Simulation summary

PBE gives a neutral Hf vacancy defect in HfN in I4/mmm, tetragonal (under +0.75% of biaxial strain in the (001) plane, 32-atom cell) an average outward displacement of the defect's nearest neighbors of 0.060 Å and a largest displacement magnitude among host-lattice atoms of 0.066 Å.

PBE gives a neutral Ta-on-Si antisite (site 1 of 3) in TaSi3C4 in P3m1 (32-atom cell) an average outward displacement of the defect's nearest neighbors of 0.116 Å and a largest displacement magnitude among host-lattice atoms of 0.125 Å.

r2SCAN gives a neutral Sn vacancy (site 2 of 4) in Sn4Ge2Se3Te3 in P3m1 (36-atom cell) an average outward displacement of the defect's nearest neighbors of 0.125 Å and a largest displacement magnitude among host-lattice atoms of 0.299 Å.

PBE gives a neutral Li antisite on the Sr site in LiSr3SbO6 in R-3c, rhombohedral (44-atom cell) an average outward displacement of the defect's nearest neighbors of 0.061 Å and a largest displacement magnitude among host-lattice atoms of 0.174 Å.